According to r2SCAN+rVV10, the reaction MoCp2H2 → MoH(C5H5)2* + H* (MoCp2H2 = bis(cyclopentadienyl)dihydridomolybdenum) on bare Ru(0001) (1.01 nm² cell) (remark: a structure isn't fully relaxed) has a Bader partial charge on the reacting Ru atom in the transition-state structure of -0.06 e, a Bader partial charge on the reacting Mo atom in the transition-state structure of 1.31 e and a Bader partial charge on the reacting H atom in the transition-state structure of -0.22 e.